First-principles data

Crystal	Case	Method	Mean Al–O distance (defect Al to 4 O neighbours) [Å]	Total spin magnetic moment [μB]
A-type La2O3	Al-on-La substitution, charge -1, Cs but nearly C3v symmetry	r2SCAN	1.794	1